Calculated properties

| formula | symmetry | functional | lowest q = 0 optical phonon frequency ν_opt (minus sign if imaginary) [cm-1] |
|---|---|---|---|
| SrCa2O3 | Immm | SevenNet-0 (machine-learned potential) | -167.2 |